DFT results

Calculations on the holmium copper silicide Ho2CuSi3 (Fmmm) (pair: Cu Si) with a learned potential, in random cells that it relaxed and DFT didn't yield a chemical ordering energy from an ML potential on its own optimized structures, without DFT reoptimization of 91 meV atom⁻¹.

Calculations on Sc3SbTe2 (R-3m) (pair: Sb Te) with a learned potential, in random cells that it relaxed and DFT didn't yield a chemical ordering energy from an ML potential on its own optimized structures, without DFT reoptimization of 13 meV atom⁻¹.

Calculations on the silver magnesium aluminum selenide AgMg2AlSe4 (I-42m) (pair: Ag Mg) with a learned potential, in random cells that it relaxed and DFT didn't yield a chemical ordering energy from an ML potential on its own optimized structures, without DFT reoptimization of 33 meV atom⁻¹.

With a learned potential, in random cells that it relaxed and DFT didn't, we obtain for Hf2ZrN2 (R-3m) (pair: Hf Zr) a chemical ordering energy from an ML potential on its own optimized structures, without DFT reoptimization of 4 meV atom⁻¹.

With a learned potential, in random cells that it relaxed and DFT didn't, we obtain for the calcium zirconium vanadium oxide CaZrV2O8 (I-4m2) (pair: Ca Zr) a chemical ordering energy from an ML potential on its own optimized structures, without DFT reoptimization of 0.0 meV atom⁻¹.

With a learned potential, in random cells that it relaxed and DFT didn't, we obtain for intermetallic SrMg2Cd9 (I41/amd) (pair: Cd Mg) a chemical ordering energy from an ML potential on its own optimized structures, without DFT reoptimization of 8 meV atom⁻¹.

With a learned potential, in random cells that it relaxed and DFT didn't, we obtain for the platinum tin selenide PtSnSe (P213) (pair: Se Sn) a chemical ordering energy from an ML potential on its own optimized structures, without DFT reoptimization of 207 meV atom⁻¹.

Calculations on intermetallic MnFe2Sn3 (Cmmm) (pair: Fe Mn) with a learned potential, in random cells that it relaxed and DFT didn't yield a chemical ordering energy from an ML potential on its own optimized structures, without DFT reoptimization of 6 meV atom⁻¹.

Calculations on intermetallic TmCuAl (P-62m) (pair: Al Cu) with a learned potential, in random cells that it relaxed and DFT didn't yield a chemical ordering energy from an ML potential on its own optimized structures, without DFT reoptimization of 102 meV atom⁻¹.

With a learned potential, in random cells that it relaxed and DFT didn't, we obtain for InCu2BSe4 (I-4) (pair: B In) a chemical ordering energy from an ML potential on its own optimized structures, without DFT reoptimization of 25 meV atom⁻¹.